| compound | space group | system | method | result |
|---|---|---|---|---|
| Hf₂Zr₂NbN₅ | I4mm | (110) surface plane, 6.7 Å thick | DFT-r2SCAN | surface energy 1.6 J/m2 |
| Ba₂H₃I | P-3m1 | - | DFT-PBEsol | calculated band gap 2.0 eV |
| CoCu₂Al₈ | C2/m | - | DFT (LDA) | calculated band gap 0.0 eV |
| Pb₂CdSeTe₂ | Imm2 | (100) surface plane, 8.7 Å thick | DFT-r2SCAN | mean distance to the nearest neighbour 2.812 Å; distance between the film's outermost nuclei 7.499 Å; shortest distance between two atoms 2.594 Å |
| V₅Cr₃ | P4/mmm | (110) surface plane, 6.1 Å thick | DFT-HSE06 | calculated band gap 0.0 eV |
| Ti₂Se₃ | R-3 | Sn_Ti center (site 3 of 3), with 6.25% tin | GFN1-xTB (tight binding) | density of states within about 0.4 eV of the Fermi level 2.581 states/eV per atom |
| Ti₂NbAl₃ | Cmmm | (100) surface plane, 9.9 Å thick | MS-PBEl | work function 4.0 eV |
| WPd2 | I4/mmm | - | PET-MAD-S 1.6 (machine-learned potential) | elastic constant C44 101.9 GPa; Poisson's ratio (Hill average) 0.332 |
| NiAg₄Al₅ | Pm | neutral V_Al center (site 4 of 5), 40-atom supercell | DFT-r2SCAN | density of states within about 0.4 eV of the Fermi level 0.285 states/eV per atom |
| In₅S₇ | C2/m | Te_S center (site 3 of 4), 1/21 substitution | DFT-HSE06 | substitution energy 0.6 eV |
| Ta₆C₃N | R3 | Ge_C center (site 3 of 3), 1/12 substitution | DFT-HSE06 | density of states within about 0.4 eV of the Fermi level 0.311 states/eV per atom |
| CoNi₅Zn₆ | Cmmm | (010) surface plane, 17.4 Å thick | DFT-PBEsol | work function 4.6 eV |